Calculated properties

crystal, symmetry, method, volume [A^3/atom]
In2SbAsSeTe5, "Pm, monoclinic", PBE+D3(BJ), 28.7